DFT results

Calculations on rock salt GaN with Sr on 4.17% of the cation sites and Si on 4.17% of the cation sites (stress-free, one quasi-random Ga44Sr2Si2N48 cell) with DFT (r2SCAN) (remark: the same calculation in r2SCAN+rVV10 missed its lab check) yield a total energy difference with respect to the wurtzite phase of 900.1 meV per formula unit.
With r2SCAN+rVV10, we obtain for cubic rocksalt (B1) AlN with lithium and titanium substituting 8.33% and 16.7% of the cations, respectively (stress-free, one quasi-random Al36Ti8Li4N48 cell) (remark: this method missed its lab check) a total energy difference with respect to the wurtzite phase of 112.1 meV per formula unit.
Calculations on AlN with dual cation substitution by Sr (4.17%) and Si (4.17%) in the layered-hexagonal (h-BN-type) phase, layers held planar (stress-free, one quasi-random Al44Sr2Si2N48 cell) with HSE06 on r2SCAN+rVV10 geometries (remark: not checked against measurements) yield a total energy difference with respect to the wurtzite phase of 281.0 meV per formula unit.
With DFT (r2SCAN), we obtain for ZB ZnO containing 8.33% lithium and 8.33% aluminum (cation basis) (stress-free, one quasi-random Zn40Li4Al4O48 cell) (remark: not checked against measurements) a total energy difference with respect to the wurtzite phase of -1.5 meV per formula unit.